Simulation summary

| formula | space group | case | method | remark | result |
|---|---|---|---|---|---|
| Sn2SSe | P4/mmm | +1.6% uniaxial strain along [100], other dimensions held | DFT-PBE | - | E(ε) − E(0) 1.777 meV/atom; tension-positive uniaxial stress 1.319 GPa |
| ZrW<sub>4</sub>Ti<sub>3</sub>Si<sub>8</sub> | Pm | -1.5% uniaxial deformation along [100] | MACE-MPA-0 (machine-learned potential) | doubtful: it relaxed to a cell whose proportions differ from the given one's by over 8% | E(ε) − E(0) 1.353 meV/atom; tension-positive uniaxial stress -1.995 GPa |
| MgCu<sub>2</sub> | I4/mmm | -1.5% uniaxial deformation along [100] | DFT-PBE | doubtful | E(ε) − E(0) -0.634 meV/atom |
| ScGa<sub>2</sub>AlN<sub>4</sub> | Pm | +2% uniaxial deformation along [010] | SevenNet-l3i5 (machine-learned potential) | - | E(ε) − E(0) 3.188 meV/atom; tension-positive uniaxial stress 4.157 GPa |
| FeCo9 | P-6m2 | +3% uniaxial strain along [1-100] | SevenNet-0 (machine-learned potential) | - | E(ε) − E(0) 4.348 meV/atom; tension-positive uniaxial stress 4.389 GPa |
| Co3Sn3Si | Cm | +1% biaxial strain in the (001) plane | PET-OMAD-S (machine-learned potential) | - | E(ε) − E(0) 1.724 meV/atom; average in-plane normal stress (+ tensile, − compressive) 1.784 GPa |
| Sn<sub>2</sub>PbSi<sub>5</sub> | Pm | +3.6% equibiaxial strain in (001) | GFN1-xTB (tight binding) | - | E(ε) − E(0) 23.49 meV/atom; average in-plane normal stress (+ tensile, − compressive) 3.852 GPa |
| Mg<sub>2</sub>AsI | R3m | +3% equibiaxial strain in (0001) | DFT (LDA) | - | E(ε) − E(0) 13.39 meV/atom; average in-plane normal stress (+ tensile, − compressive) 2.216 GPa |
| SrCaTi<sub>2</sub>O<sub>6</sub> | Cmcm | +1% equibiaxial strain in (001) | DFT-PBEsol | - | E(ε) − E(0) 2.382 meV/atom; average in-plane normal stress (+ tensile, − compressive) 3.342 GPa |
| dhcp Al | P63/mmc | +2% biaxial strain in the (0001) plane | PET-OMat-S (machine-learned potential) | - | E(ε) − E(0) 4.538 meV/atom; average in-plane normal stress (+ tensile, − compressive) 1.879 GPa |
| Ba<sub>2</sub>YNbO<sub>6</sub> | Fm-3m | +1.5% equibiaxial strain in (001) | DFT-r2SCAN | - | E(ε) − E(0) 6.223 meV/atom; average in-plane normal stress (+ tensile, − compressive) 4.563 GPa |
| CdHg<sub>2</sub>Te<sub>3</sub> | Imm2 | +1.2% equibiaxial strain in (001) | Stillinger-Weber (force field) | - | E(ε) − E(0) 1.590 meV/atom; average in-plane normal stress (+ tensile, − compressive) 0.619 GPa |